Calculated properties

With PBEsol ΔSCF on r2SCAN+rVV10 geometries, we obtain for a surface Cu atom (bonded to O, and to Cl of the adsorbate; 0.7 Å below the adsorbate-free surface's top heavy atom; Cu-O 1.89 Å, Cu-adsorbate Cl 2.24 Å) beside reacted SiCl4 (split into Cl3Si (on Cu and O) and Cl (on Cu)) on clean Cu₂O(111) surface (surface coverage 0.81 nm⁻²) (remark: its lab check passed, but had no case like this; another termination may be more stable; the surface is metastable, as it has a lower form; includes a rearrangement of the slab; other products may be lower; less sure for a transition metal in a compound) a Cu 2p3/2 chemical shift referenced to the substrate's own Cu 2p3/2 line of 0.41 eV.